When AlNbO4 (space group Pnc2) ([100] axis strained uniaxially by +1.6%) is calculated with DFT-PBEsol (remark: without LO-TO splitting), the highest-frequency Γ mode without LO–TO splitting is 859 cm⁻¹.

We ran DFT-PBEsol on Ta5Pd2 (space group I4/mmm) (+2.4% (001) biaxial strain, out-of-plane dimension fixed) (remark: without LO-TO splitting) and found that its highest-frequency Γ mode without LO–TO splitting is 174 cm⁻¹.

We ran MACE-MPA-0+D3(BJ) (machine-learned potential) on Cu2N2C2SO (space group Pm) (remark: doubtful: it relaxed to a cell whose proportions differ from the given one's by over 8%; without LO-TO splitting) and found that its highest-frequency Γ mode without LO–TO splitting is 2241 cm⁻¹.

When InGaAlP3 (space group C222_1) is calculated with DFT-PBEsol (remark: without LO-TO splitting), the highest-frequency Γ mode without LO–TO splitting is 423 cm⁻¹.